Computed values

With DD-r²SCAN, we obtain for the Mg-Ti pair (Mg_Hf–Ti_Hf) in monoclinic hafnia (space group P21/c) (net spin 0 μB at charge 0 and 1 μB at charge -1, in a metastable form at charge 0) (remark: may be a broken-symmetry spin state; one charge is never the lowest (negative U); from an extrapolated curve; such values missed their lab check) a relaxation energy (charge 0, from the geometry of charge -1) of 1.21 eV and a Huang Rhys factor (charge 0, from the geometry of charge -1) of 40.

With HISS, we obtain for N in an interstitial position in HZO (space group Pc) (net spin 1 μB at charge -2 and 0 μB at charge -3) (remark: one charge is never the lowest (negative U); the same atoms are lower as another defect; such values missed their lab check) a relaxation energy (charge -2, from the geometry of charge -3) of 1.61 eV, a Huang Rhys factor (charge -2, from the geometry of charge -3) of 48, an effective phonon energy (charge -2, along the -2/-3 configuration coordinate) of 29 meV, a relaxation energy (charge -3, from the geometry of charge -2) of 1.78 eV, a Huang Rhys factor (charge -3, from the geometry of charge -2) of 49 and an effective phonon energy (charge -3, along the -2/-3 configuration coordinate) of 33 meV.

With DD-r²SCAN, we obtain for Bi on Si's site next to interstitial F in diamond cubic Si (space group Fd-3m) (net spin 0 μB at charge +2 and 1 μB at charge +1) (remark: one charge is never the lowest (negative U); the pair isn't bound at some charges; from an extrapolated curve; such values missed their lab check) a relaxation energy (charge +1, from the geometry of charge +2) of 0.09 eV and a Huang Rhys factor (charge +1, from the geometry of charge +2) of 6.3.

With HISS, we obtain for the Mg-Li pair (Mg_Si–Li_i) in low quartz (silica) (net spin 1 μB at charge +2 and 2 μB at charge +1, in a metastable form at charge +1) (remark: it has rearranged away from the named sites; the same atoms are lower as another defect; a lower electronic state was found; such values missed their lab check) a relaxation energy (charge +2, from the geometry of charge +1) of 1.99 eV and a relaxation energy (charge +1, from the geometry of charge +2) of 5.46 eV.

With DD-r²SCAN, we obtain for the Al-H pair (Al_Ga–H_i) in gallium nitride (net spin 1 μB at charge 0 and 0 μB at charge -1) (remark: one charge is never the lowest (negative U); the pair isn't bound at some charges; such values missed their lab check) a relaxation energy (charge 0, from the geometry of charge -1) of 0.98 eV, a Huang Rhys factor (charge 0, from the geometry of charge -1) of 22, an effective phonon energy (charge 0, along the 0/-1 configuration coordinate) of 42 meV, a relaxation energy (charge -1, from the geometry of charge 0) of 1.19 eV, a Huang Rhys factor (charge -1, from the geometry of charge 0) of 23 and an effective phonon energy (charge -1, along the 0/-1 configuration coordinate) of 49 meV.

Calculations on the Zn-vacancy pair (Zn_Al–V_Al) in aluminum nitride (net spin 3 μB at charge +1 and 2 μB at charge 0) with DD-r²SCAN (remark: the same atoms are lower as another defect; the spin is unsure; may be a broken-symmetry spin state; such values missed their lab check) yield a relaxation energy (charge +1, from the geometry of charge 0) of 0.71 eV, a Huang Rhys factor (charge +1, from the geometry of charge 0) of 18, an effective phonon energy (charge +1, along the +1/0 configuration coordinate) of 31 meV, a relaxation energy (charge 0, from the geometry of charge +1) of 0.90 eV, a Huang Rhys factor (charge 0, from the geometry of charge +1) of 19 and an effective phonon energy (charge 0, along the +1/0 configuration coordinate) of 41 meV.

Calculations on Os substituting for Zn in zinc oxide (net spin 2 μB at charge +2 and 3 μB at charge +1, in a metastable form at charge +2) with HSE06 (remark: a lower electronic state was found; the spin is unsure; from an extrapolated curve; such values missed their lab check) yield a relaxation energy (charge +1, from the geometry of charge +2) of 1.32 eV and a Huang Rhys factor (charge +1, from the geometry of charge +2) of 54.

Calculations on Pd substituting for Mg in magnesium oxide (net spin 0 μB at charge +2 and 1 μB at charge +1) with HSE06 (remark: such values missed their lab check) yield a relaxation energy (charge +2, from the geometry of charge +1) of 1.41 eV, a Huang Rhys factor (charge +2, from the geometry of charge +1) of 19, an effective phonon energy (charge +2, along the +2/+1 configuration coordinate) of 68 meV, a relaxation energy (charge +1, from the geometry of charge +2) of 1.55 eV, a Huang Rhys factor (charge +1, from the geometry of charge +2) of 22 and an effective phonon energy (charge +1, along the +2/+1 configuration coordinate) of 66 meV.

Calculations on the Sn-vacancy pair (Sn_Ga–V_Ga) in gallium arsenide (net spin 1 μB at charge -1 and 0 μB at charge -2) with r2SCAN (remark: depends on the cell's size; such values missed their lab check) yield a relaxation energy (charge -1, from the geometry of charge -2) of 0.07 eV, a Huang Rhys factor (charge -1, from the geometry of charge -2) of 5.9, an effective phonon energy (charge -1, along the -1/-2 configuration coordinate) of 11 meV, a relaxation energy (charge -2, from the geometry of charge -1) of 0.12 eV, a Huang Rhys factor (charge -2, from the geometry of charge -1) of 7.9 and an effective phonon energy (charge -2, along the -1/-2 configuration coordinate) of 14 meV.

Calculations on N substituting for O in anatase (titanium dioxide) (net spin 1 μB at charge +2 and 0 μB at charge +1, in a metastable form at charge +2) with r2SCAN (remark: one charge is never the lowest (negative U); such values missed their lab check) yield a relaxation energy (charge +2, from the geometry of charge +1) of 1.17 eV, a Huang Rhys factor (charge +2, from the geometry of charge +1) of 29, an effective phonon energy (charge +2, along the +2/+1 configuration coordinate) of 35 meV, a relaxation energy (charge +1, from the geometry of charge +2) of 1.07 eV, a Huang Rhys factor (charge +1, from the geometry of charge +2) of 27 and an effective phonon energy (charge +1, along the +2/+1 configuration coordinate) of 34 meV.

With r2SCAN, we obtain for the S-C pair (S_C–C_i) in 4H-silicon carbide (on the hexagonal site of C, net spin 0 μB at charge 0 and 1 μB at charge -1) (remark: it has rearranged away from the named sites; from an extrapolated curve; such values missed their lab check) a relaxation energy (charge -1, from the geometry of charge 0) of 0.41 eV and a Huang Rhys factor (charge -1, from the geometry of charge 0) of 7.0.

With HISS, we obtain for Ta substituting for Al in alpha-aluminum oxide (net spin 1 μB at charge +1 and 2 μB at charge 0) (remark: such values missed their lab check) a relaxation energy (charge +1, from the geometry of charge 0) of 1.22 eV, a Huang Rhys factor (charge +1, from the geometry of charge 0) of 15, an effective phonon energy (charge +1, along the +1/0 configuration coordinate) of 72 meV, a relaxation energy (charge 0, from the geometry of charge +1) of 1.23 eV, a Huang Rhys factor (charge 0, from the geometry of charge +1) of 16 and an effective phonon energy (charge 0, along the +1/0 configuration coordinate) of 68 meV.